First-principles data

compound; space group; case; functional; electronic density of states near the Fermi level (within about 0.4 eV) [states/eV per atom]
Rh-In compound RhIn2; P4/mmm; palladium-on-rhodium substitution (PdRh), substitution level 1/8; DFT-PBEsol; 0.486